a polar Pca2_1 HfO2(001) slab between the N faces of two TiN(111) electrodes shorted together (8 cation layers thick, TiN (NaCl structure) strained to the film's in-plane lattice, single-domain state, abrupt interfaces, polarization zero at cubic fluorite) was studied in RPBE on r2SCAN+rVV10 geometries (remark: the same calculation in HSE06 missed its lab check; an electrode reconstructed), where its electron barrier (interface that the polarization points away from) equals 2.70 eV, its electron barrier (interface that the polarization points toward) equals 4.53 eV, its hole barrier (interface that the polarization points away from) equals 1.97 eV and its hole barrier (interface that the polarization points toward) equals 0.14 eV.